HfZr2Pt2NiAl3 in Cm by HSE12s -> D(E) averaged from about 0.4 eV below to about 0.4 eV above EF 0.339 states/eV per atom